Simulation summary

compound; system; theory; remark; result
initially bare Si(100), with buckled dimers (p(2×2)), after adding 13.5 F per nm²; one impact of a neutral 50 eV Ar atom, incident at 55° from the normal, on a line that passes 1.98 Å from F 1.0 Å above the top and 0.81 Å from F 0.9 Å above the top, slab at 0 K, depths below the host's highest atom, negative above it; r2SCAN molecular dynamics; one trajectory, not a mean; "gain in potential energy (at 0.8 fs) -0.01 eV; gain in potential energy (at 5 fs) 0.06 eV; gain in potential energy (at 9.2 fs) 0.38 eV; gain in potential energy (at 13.4 fs) 1.08 eV; gain in potential energy (at 17.7 fs) 1.29 eV; gain in potential energy (at 21.9 fs) 1.23 eV"
the aqueous cleavage of the Ti-O bond of Ti(OH)2F-OTi(OH)3 (a cluster model of TiO2) by HCl; 3 further explicit waters, etchant at 1 mol/L, its parts already together, a second alternative to the lowest path found, a path on which the metal first binds the new group; ωB97M-V/SMD//B3LYP-D4; "this method missed its lab check; the metal has fewer neighbors than in many solids, so may react far more easily than its film; the metal may hold too few waters; ωB97M-V's barriers on metals are below measured ones; forms with a further bridge, which can be much lower, were left out"; Gibbs energy barrier at 25 °C (largest rise from the reactants or any minimum reached first) 45.0 kJ/mol
baddeleyite-type hafnium oxide; In at the Hf position complexed with Ta at the Hf position, charge -1, spin 1/2, about C1 symmetry, nucleus: Hf with 7 O at 2.05 to 2.25 Å, 3.43 Å from the atom with the most spin; HSE06; "hardly checked against measurements for such a metal; the isotropic part lacks core polarization"; "principal ¹⁷⁷Hf hyperfine value (smallest in size) 6.99 MHz; principal ¹⁷⁷Hf hyperfine value (middle in size) 7.19 MHz; principal ¹⁷⁷Hf hyperfine value (largest in size) 7.85 MHz"
SiH2Cl2* on CsCl-structured RuSi(110), Ru/Si-terminated, precovered with 14.4 Si nm⁻²; 0.97 nm² cell; rev-vdW-DF2; this method missed its lab check on clean surfaces; adsorption energy (negative if bound) -0.38 eV
H2/Al3Ta(110) (Al termination, N(CH3)2 precoverage 3.6 nm⁻²); 1.4 nm² cell; RPBE//rev-vdW-DF2; the same calculation in rev-vdW-DF2 missed its lab check on clean surfaces; "adsorption energy (negative if bound) 0.00 eV; change in adsorption energy from the clean surface (positive if weaker) -0.01 eV"
O vacancy near the interface of SiO2 on Si3N4 (model 2); 3.2 Å into the amorphous SiO2 from interface 1, at a site bonded to 2 Si, Fermi level at the VBM of amorphous Si3N4, against O2 molecules; HISS; "one site in one model; not checked against measurements"; "formation energy (charge +2) 5.01 eV; formation energy (charge +1) 6.34 eV; formation energy (charge 0) 6.17 eV; formation energy (charge -1) 10.83 eV"
hexagonal lanthanum oxide; Ca at the La position; r²SCAN; this charge state isn't settled; "distance from the Ca atom to its nearest neighbour, O (charge +2) 2.34 Å; displacement of the Ca atom from the lattice site (charge +2) 0.41 Å"
4H-silicon carbide; Ga at the Si position complexed with S at the C position, 4H polytype, charge 0, spin 1/2, on the hexagonal site of C and the hexagonal site of Si, about C1 symmetry, nucleus: C with 4 Si at 1.87 to 1.90 Å, 4.52 Å from the atom with the most spin; r2SCAN on HSE06 geometries; "may not be the lowest state of this charge; the cell is far too small for this state; sensitive to the k-mesh; rough, as it's sensitive to the k-mesh; in a test radical the isotropic part was over 25% off the all-electron value"; "isotropic ¹³C hyperfine coupling a 34.6 MHz; axial ¹³C hyperfine coupling b (A∥ = a + 2b) 0.61 MHz"
the reaction CH3CH(CH3)OH* → CH3CH(CH2)OH* + H* on Mo(110) precovered with 2.7 CH2CHCH2 per nm²; 1.12 nm² cell; harmonic transition-state theory on optB88-vdW//rev-vdW-DF2; "the same calculation in rev-vdW-DF2 missed its lab check on clean surfaces' barriers; any barrier to entering the layer is left out; may be too fast, as any rise to the separated fragments isn't counted"; log10 of the reaction probability per collision from the gas (300 °C, if the layer doesn't block it) -5.8
non-crystalline HfOF2; reaction Hf(acac)* + F* + Hacac(g) → Hf(acac)2* + HF(g) at a top Hf atom (originally bonded to 6 F), 1.39 nm² cell; rev-vdW-DF2//r2SCAN+rVV10; "not checked against measurements; a state may be metastable; one site of one small amorphous model"; reaction energy of the ligand's uptake -0.14 eV
non-crystalline In-Ga oxide of metal composition In:Ga = 1:2; O atom (bonded to 3 Ga at 1.85 to 1.94 Å), defect-free, quenched sample 3; r2SCAN with semicore states; "such values missed their lab check; a learned potential made the glass"; quadrupole coupling C_Q of ¹⁷O 6.61 MHz
wurtzite gallium nitride; Mo interstitial, charge +3, spin 3/2, about Cs symmetry, nucleus: Ga with 4 N at 1.91 to 2.02 Å, 2.81 Å from the atom with the most spin; DD-PBE0 on HSE06 geometries; -; net spin on the atom (in its Voronoi cell) 0.008 electrons
hydroxylated α-cristobalite SiO2(101) with 4.9 single silanols per nm²; reaction O-H* + Mn(MeCp)(CO)3 → O-Mn(CO)3* + MeCpH (first ligand exchange), 1.63 nm² cell; r2SCAN+rVV10; not checked against measurements; "adsorption energy before reaction (negative if bound) -0.81 eV; reaction energy (from the separated reactants to the separated products) 1.74 eV; reaction energy (from the separated reactants to the adsorbed products, before desorption) 0.93 eV; desorption energy of the gaseous product 0.81 eV"
non-crystalline In-Zn oxide of metal composition In:Zn = 1:5; "O atom (bonded to 4 Zn; 2.77 Å from the defect) at an O vacancy (charge 0; the missing O was bonded to 4 Zn; nearest metals Zn at 1.7 Å, Zn at 1.8 Å, Zn at 1.9 Å, Zn at 2.1 Å and Zn at 3.2 Å)"; r²SCAN; "not checked against measurements; a learned potential made the glass; it may ionize in a larger cell; with the core hole its sign may differ"; "initial-state O 1s binding-energy shift (relative to its element's mean in the defect-free film) 0.10 eV; initial-state O 1s binding-energy shift (relative to the same atom without the defect) 0.19 eV"
non-crystalline In-Ga oxide of metal composition In:Ga = 1:1; In atom (bonded to 6 O at 2.08 to 2.38 Å), defect-free, quenched sample 8; r2SCAN with semicore states; "such values missed their lab check, which had only other elements; a learned potential made the glass"; quadrupole coupling C_Q of ¹¹⁵In 306 MHz
amorphous multicomponent oxide with In, Ga and Zn cations in a mole ratio of 1:3:6; "O atom (bonded to 1 Ga and 3 Zn; 2.80 Å from the defect) at an O vacancy holding one H (charge +1; as H on metal; the missing O was bonded to 1 Ga and 3 Zn; nearest metals Zn at 1.6 Å, Ga at 2.3 Å, Zn at 2.5 Å, Ga at 3.0 Å and Zn at 3.2 Å)"; r²SCAN; "not checked against measurements; a learned potential made the glass; without the cell's charged background, about 0.2 eV higher per unit of positive charge; with the core hole its sign may differ"; "initial-state O 1s binding-energy shift (relative to its element's mean in the defect-free film) 0.34 eV; initial-state O 1s binding-energy shift (relative to the same atom without the defect) -0.05 eV"